Calculated properties

[HISS] V_O + 2 H near the m-HfO2(001)/a-SiO2 interface, z = 0.7 Å into m-HfO2, with z = 0 at interface 1 (remark: one site in one model; the passivant doesn't stay bonded at the defect; a nearby site is lower; a lower state of another sort isn't counted; its depth differs with its charge; not checked against measurements): binding energy (positive if bound) relative to 2 free H atoms (Fermi level at the VBM of monoclinic HfO2) = 10.77 eV
[r2SCAN+rVV10 on r2SCAN geometries] an extra Ir atom in densified amorphous SiO2, mean over cells' lowest sites (remark: not checked against measurements; the glass is a bond-switching model): (3+/2+) triple donor level above the valence band = 0.11 eV, (2+/+) double donor level above the valence band = 1.66 eV, (+/0) donor level above the valence band = 2.30 eV, acceptor ionization energy (0/-) = 3.93 eV
[r2SCAN] interstitial O near the interface of amorphous HfO2 on amorphous In2O3, 3.1 Å into the amorphous HfO2 from interface 1, bonded to 3 Hf at charge 0, bonded to 3 Hf at charge -2, Fermi level at the VBM of amorphous In2O3, against O2 molecules (remark: one site in one model; not converged with the cell's size; its depth differs with its charge; not checked against measurements): E_f (q = -1) = 1.02 eV
[harmonic transition-state theory on RPBE//rev-vdW-DF2] reaction AlH2(acac)* → AlH2* + acac* on Al/Cu-terminated θ-CuAl2(101), acac: acetylacetonate (remark: DFT didn't follow the whole path): log10 of the rate constant of the forward reaction in s⁻¹ at 200 °C = 7.1, log10 of the rate constant of the forward reaction in s⁻¹ at 300 °C = 8.3, log10 of the rate constant of the forward reaction in s⁻¹ at 400 °C = 9.2, log₁₀(k_−1/s⁻¹), reverse step, per site with θ = 1 for each reacting adsorbate, T = 300 °C = 6.5, log10 of the reactive sticking probability at 300 °C = -12.4
[HSE06] zinc-blende ZnS in F-43m, B_i diffusion, path: the lowest for long-range travel, charge +3 (remark: a rival form or path lies close; not checked against measurements): activation volume for migration (positive when the barrier increases with pressure) = -8.6 Å^3, biaxial strain sensitivity of the activation energy for migration, (001) plane, tension positive, signed minimum over orientations = 22 meV/%, dE_m/dε for in-plane biaxial strain, (001) plane (ε > 0 in tension, max. over orientations) = 38 meV/%, minimum strain derivative of the migration barrier over orientations, uniaxial stress along [110] (tensile strain positive) = -20 meV/%, upper limit over orientations of the slope of hopping barrier versus tensile strain, uniaxial loading along [110] = 43 meV/%
[HSE06] cubic Y2O3 in Ia-3, Sc on Y's site, in its lowest form at each charge (remark: the supercell may bias an open shell's anisotropy; not checked against measurements): defect level E(+1/0) − Ev, hydrostatic strain with ΔV/V₀ = -1.5% = 0.234 eV, defect level E(+1/0) − Ev, hydrostatic strain with ΔV/V₀ = +1.5% = 0.285 eV, charge transition level ε(+1/0) relative to the VBM at -2% biaxial strain in the (001) plane, most favorable defect orientation = 0.305 eV, ε(+1/0) − E_VBM for the lowest-energy orientation under [110] uniaxial stress at -1% strain = 0.266 eV, ε(+1/0) − E_VBM for the lowest-energy orientation under [110] uniaxial stress at +1% strain = 0.268 eV
[harmonic transition-state theory on optB88-vdW//rev-vdW-DF2] the reaction Rh(hfac)(CO)2* → Rh(hfac)(CO)* + CO* on Rh(111) precovered with 7.6 O per nm², 1.57 nm² cell, hfac: hexafluoroacetylacetonate (remark: the same calculation in rev-vdW-DF2 missed its lab check on clean surfaces' barriers; the layer has a lower arrangement that the search missed; the layer rearranges into a higher form than its reference, and a lower one may exist; the search may have missed a lower arrangement of the layer; may be too fast, as any rise to the separated fragments isn't counted): log10 of the reactive sticking coefficient at 300 °C, neglecting site blocking by the layer = 0.0
[RPBE//rev-vdW-DF2] MoOCl4* → MoOCl3* + Cl* on Mo(321) with 7.2 × 10¹⁴ Cl atoms/cm² present beforehand, slab cell with a surface area of 1.11 nm² (remark: an adsorbed state may be short-lived; it may split as it lands; the saddle has no imaginary mode on a rigid slab; the layer rearranges into a higher form than its reference, and a lower one may exist; the reactant is unbound in this method, so this means little): forward activation barrier from the adsorbed reactant = 0.21 eV
[HSE06] InAlP2 in P-4m2, nickel incorporated on the aluminum sublattice (NiAl) (remark: this method missed its lab check on levels): emission linewidth at room temperature for hole capture by the -2 charge state = 0.24 eV
[r2SCAN] amorphous In-Zn mixed oxide with a molar In-to-Zn ratio of 2:1, O atom (bonded to 3 In and 1 Zn; 3.63 Å from the defect) at an O vacancy (charge 0; the missing O was bonded to 1 In and 2 Zn; nearest metals Zn at 1.7 Å, In at 1.8 Å, Zn at 2.4 Å, In at 3.5 Å and In at 3.5 Å) (remark: such values missed their lab check; a learned potential made the glass; includes a lasting rearrangement of the glass): electric quadrupole coupling constant C_Q of the O-17 nucleus = 1.63 MHz, η (EFG) = 0.36
[PBE0-D3(BJ)//ωB97X-D3(BJ)] product complex of the gas-phase ligand exchange Mo(CH2CHCH2)Cp(CO)2 + SiH2I2 → MoCpI(CO)2 + SiH2ICH2CHCH2, spin singlet (remark: not checked against measurements): 298 K enthalpy referenced to the isolated reactants = -22.1 kJ/mol
[HSE06 on r2SCAN geometries] amorphous In-Ga-Zn oxide (In:Ga:Zn = 2:1:3), O atom (bonded to 1 In and 2 Zn; to 2 In and 2 Zn without the defect; 2.28 Å from the defect) at an O vacancy holding two H (charge +2; as one H on metal and a hydroxyl; the missing O was bonded to 1 Ga and 3 Zn; nearest metals Zn at 1.9 Å, Zn at 2.0 Å, Zn at 2.3 Å, Ga at 3.1 Å and Zn at 3.4 Å) (remark: such values missed their lab check; a learned potential made the glass): electric quadrupole coupling constant C_Q of the O-17 nucleus = 3.76 MHz
[r2SCAN+rVV10] tetragonal SrTiO3(001) (clean, SrO-terminated), etch step CF4(g) → CF3 (on 1 O and 1 Sr) + F (on 4 Sr and 1 Ti), with the surface's Ti-O, Sr-O and Sr-O parted (CF4 breaking its C-F bond), 1.21 nm² slab cell (remark: not checked against measurements): reaction barrier with respect to the adsorbed reactant = 1.53 eV, ETS − E_separated reactants = 1.23 eV, transition-state energy relative to the final state, ETS − EFS = 4.58 eV, effective barrier, defined as the largest rise from any state to a later state = 1.53 eV
[HSE06 on r2SCAN+rVV10 geometries] GaN (wurtzite), Ca content 16.7% and Si content 16.7% of cation sites, film orientation (0001), biaxial strain +2%, one Ga32Ca8Si8N48 SQS, switching path: uniform, via layered hexagonal (remark: not checked against measurements): activation barrier for ferroelectric switching = 441.3 meV per formula unit
[r2SCAN on HSE06 geometries] beta-Ga2O3 in C2/m, Au on Ga's site, charge +1, spin 1/2, on the Ga site with 6 O at a mean 2.00 Å, about C1 symmetry, nucleus: O with 2 Ga at 1.87 to 2.00 Å and 1 Au at 2.00 Å, 2.0 Å from the atom with the most spin: integrated spin magnetization in the atom's Voronoi volume = 0.031 electrons
[r2SCAN+rVV10] one Ne atom on free-standing monolayer 1H-MoS2 with a vacancy of one Mo and three of its S neighbours (cut from the upper face) (remark: r2SCAN+rVV10 missed its lab check on the few such cases measured; the defect has reconstructed, with an atom moved to another site): saddle-point energy for passage through the sheet, referenced to the gas phase = 2.60 eV, upper-side physisorption binding energy, negative if binding is favourable = -0.089 eV, adsorption energy (in its physisorption well on the way out below, negative if bound) = -0.098 eV, upper-side well-to-transition-state barrier for passage through the sheet = 2.69 eV
[rev-vdW-DF2] the reaction Zr(N(CH3)2)(Cp)* → Zr(N(CH3)2)* + (Cp)* on Al-terminated D023-ZrAl3(110) (remark: this method missed its lab check): forward activation barrier from the adsorbed reactant = 2.26 eV
[ωB97M-V/SMD//B3LYP-D4] Ta–O bond cleavage in TaO(OH)2-OTaO(OH)2 (a cluster model of Ta2O5) by HF in aqueous solution, plus 4 explicit H2O, etchant conc. 1 M, route beginning with attachment of the incoming group to the metal (remark: this method missed its lab check; includes the metal's uptake of water; the metal may hold too few waters; forms with a further bridge, which can be much lower, were left out): ΔGRC relative to isolated reactants (T = 25 °C) = -95.6 kJ/mol, free energy of TS1 (Ta–F formation with H transfer) relative to the isolated reactants at 25 °C = -69.9 kJ/mol, Gibbs energy change at 25 °C from the separated reactants to the first intermediate (bond uncleaved, metal bearing a new group other than water) = -137.8 kJ/mol, Gibbs energy ΔG at 25 °C of transition state 2 (2 hydrogen transfers) referenced to infinitely separated reactants = -72.9 kJ/mol, second-intermediate free energy referenced to the free reactants (bond not yet broken, entering group other than water bonded to the metal, 25 °C) = -114.8 kJ/mol, product-complex free energy at 25 °C, referenced to the free reactants = -104.0 kJ/mol
[HSE06] 2H-aluminum nitride, gallium incorporated on the aluminum sublattice adjacent to a nitrogen self-interstitial (Ga_Al–N_i), charge state +1, S = 1, approximately Cs symmetry: total spin population on the Al atoms = 0.12 electrons, total spin population on the Ga atoms = 0.03 electrons, total spin population on the N atoms = 1.85 electrons
[optB88-vdW//rev-vdW-DF2] reaction Ru(cymene)(chd)* → Ru(cymene)* + chd* on Ru(10-15) precovered with 5.9 CO per nm², 1.69 nm² cell, chd: 1,3-cyclohexadiene, cymene: p-cymene (remark: the same calculation in rev-vdW-DF2 missed its lab check on clean surfaces' barriers): ΔEa,app (covered − clean), with gas-phase reference states = 1.45 eV
[r2SCAN] 4H-SiC in P63mc, Sc on Si's site next to interstitial F, 4H polytype, charge -2, Cs symmetry, local vibrational mode: the 3rd highest of 4, mostly of atoms other than the defect's F, in a phonon gap: fraction of the mode's kinetic energy on a C atom 2.28 Å from the defect's F atom = 0.02
[ωB97M-V/C-PCM//B3LYP-D4 with no outer waters and a literature proton hydration energy] deprotonation of [Al(C10H13N2O8)(H2O)] in water to give [Al(C10H12N2O8)]⁻, H2O and H⁺, ligand, in any protonation state: ethylenediaminetetraacetate (remark: the same calculation in ωB97M-V/SMD missed its lab check): dissociation constant (pKa, 25 °C) = -6.7
[r2SCAN] fcc gold, magnesium–vacancy pair (MgAu–VAu), lowest-energy state along the hop path (remark: a rival form or path lies close; the same calculation in PBEsol missed its lab check): P_min, lowest principal value of the elastic dipole tensor Pij (P > 0 for expansion) = -8.4 eV, middle principal value of the elastic dipole tensor Pij (positive = expands the crystal) = -8.3 eV, highest principal component of the elastic dipole tensor, P_max (positive for expansion of the host) = -8.3 eV
[r2SCAN+rVV10] 6-cation-layer free-standing (001) slab of α-PbO2-structured TiO2 (Pbcn), indexed with a = 4.5 Å, b = 5.5 Å, c = 4.9 Å, (2×1) slab, each surface with 2 adsorbed HF per 50 Å² (remark: not checked against measurements): layer-averaged bond length for cation layer 1 (layer 1 outermost, both faces averaged) = 1.893 angstrom, layer-averaged bond length for cation layer 2 (layer 1 outermost, both faces averaged) = 1.936 angstrom, layer-averaged bond length for cation layer 3 (layer 1 outermost, both faces averaged) = 1.940 angstrom